DFT results

compound; system; method; remark; binding energy E_b of the fluorine 1s level with respect to the vacuum level of the surface without adsorbates (calibrated to one measured line) [eV]
hydroxylated (-111) surface of monoclinic HfO₂ with 2.3 terminal and 2.3 bridging OH groups per nm²; F atom (bonded to B) of intact adsorbed BF3, surface coverage 0.76 nm⁻²; PBEsol ΔSCF on r2SCAN+rVV10 geometries; its lab check passed, but had no case like this; 691.42